Simulation summary

Calculations on the (010) surface of Sc2GaAlN4 (space group C2/m) (7.7 Å film) with HISS yield a computed minimum direct band gap of 2.608 eV.